Computed values

With vdW-DF-C09, we obtain for TaW3S8 [P-6m2] (remark: doubtful: it includes the strain energy of another functional's geometry) a formation enthalpy of -1.14 eV per atom.
With BEEF-vdW, we obtain for LuAgO₂ [P6₃/mmc] a formation enthalpy of -2.34 eV per atom.
With DFT-PBEsol, we obtain for Ti5Mo4Ir [P4/mmm] a formation enthalpy of -0.26 eV per atom.
Calculations on EuCuTeF [P4/nmm] with DFT-PBEsol yield a formation enthalpy of -1.86 eV per atom.
With PET-OMat-S (machine-learned potential), we obtain for CsKZn2As2 [P-3m1] a formation enthalpy of -0.45 eV per atom.
With PET-OMat-S (machine-learned potential), we obtain for SrPb5Te6 [C2/m] a formation enthalpy of -0.63 eV per atom.
Experiment gives ZnSiP2 (I-42d) a formation enthalpy of -123.9 kJ/mol. With optB88-vdW, we obtain for chalcopyrite-type ZnSiP₂ a formation enthalpy of -0.31 eV per atom.
With HSE06+D3(BJ), we obtain for SnMo3S6Te2 [P3m1] (remark: doubtful: it includes the strain energy of another functional's geometry) a formation enthalpy of -0.57 eV per atom.
With DFT-r2SCAN, we obtain for Pt₂GaS₃ [Cm] a formation enthalpy of -0.43 eV per atom.
With DFT-PBEsol, we obtain for In₃TlAl₂Sb₆ [Pmm2] a formation enthalpy of -0.04 eV per atom.
Calculations on ULa2O6 [P-3m1] with DFT-r2SCAN yield a formation enthalpy of -3.60 eV per atom.
With r²SCAN+D3(BJ), we obtain for Ga₂Te₂S₃ [C2/m] a formation enthalpy of -0.41 eV per atom.